Simulation summary

According to r²SCAN, B on Mg's site next to Sc on Mg's site in MgO in Fm-3m (charge -1, Cs symmetry) has a bond length B-O (at the defect) of 1.381 Å and a net spin moment of 1 μB.